* VW$_{2}$Si$_{2}$C$_{5}$ (P3m1): PET-MAD-S 1.6 (machine-learned potential) lowest ω$_{opt}$(Γ) (< 0 if imaginary) 58.08 cm⁻¹
* karelianite (vanadium sesquioxide): GGA-PBEsol (remark: doubtful) lowest ω$_{opt}$(Γ) (< 0 if imaginary) 228.4 cm⁻¹
* Ba3SiO (Imma), at 3 GPa: GGA-PBEsol lowest ω$_{opt}$(Γ) (< 0 if imaginary) 14.52 cm⁻¹
* Bi$_{2}$YNaO$_{6}$ (R3): r²SCAN (remark: doubtful) static relative permittivity 22.0
* NbSrNO$_{2}$ (I4cm): r²SCAN unit-cell parameter a 5.577 angstrom, lattice constant c 8.627 angstrom, density 5.608 g/cc, mean NN distance 2.049 angstrom
* spinel CdIn2O4 (Fd-3m), +0.5% uniaxial strain along [001]: HSE density 6.942 g/cc, mean NN distance 2.184 angstrom, shortest Cd nearest-neighbour distance 2.202 angstrom, first-shell Cd bond distance (max.) 2.202 angstrom, mean transverse normal strain -0.196 %; vs expt.: unstrained CdIn2O4 (spinel, Fd-3m): density 6.92 g/cm³ (powder)
* CsBrF (I4/mmm): r²SCAN enthalpy of formation -2.04 eV atom⁻¹
* Be2PN3 (Cmc21), at 2.5 GPa: MACE-MPA-0 (machine-learned potential) V/N 7.8 Å3/atom